Simulation summary

When calcium mercury antimonide (CaHg2Sb2) (space group I4/mmm, tetragonal) (at 4 GPa) is calculated with r2SCAN, the calculated band gap is 0.00 eV. We ran rev-vdW-DF2 on alpha-diselenium dibromide (biaxial ε∥ = +0.8%, (010) plane) and found that its calculated band gap is 0.82 eV.